B3LYP-D4/C-PCM with no outer waters run on aqueous [WO(O2)(OH)2(H2O)2], distorted pentagonal bipyramidal, singlet, ligand bound by 2 O; ligand, in any protonation state: peroxide finished: r(O–H) for the most positive H = 0.974 angstrom, zero-point vibrational energy (ZPVE) = 223.1 kJ/mol, co-ordination number of the tungsten centre = 7
DFT-r2SCAN run on GaN (space group P6_3mc) doped with 6.1×10²⁰ cm⁻³ of Be replacing 1.39% of the Ga atoms, neutral dopants in a periodic supercell, undoped r2SCAN lattice parameters, without SOC (remark: the same calculation in HSE06 missed its lab check) finished: optical effective mass along c of the undoped host in the rigid-band approximation at the same hole concentration = 1.53 m_e, optical (conductivity) effective mass of holes normal to the c axis (undoped host, RBA, same carrier density) = 1.45 m_e